Calculated properties

[PBE] BaCaTi2O6 [Imm2]: formation enthalpy = -3.08 eV per atom
[LDA] AlInN2 [R-3m] (remark: without LO-TO splitting): ω_max(Γ) = 623 cm⁻¹